HfZrTaN<sub>3</sub> (C2/c, No. 15) by HSE06 (remark: doubtful: the cell and its end members may not have kept one structure) => energy of mixing from Hf2TaN3 and Zr2TaN3 in the Immm structure -1.718 meV/atom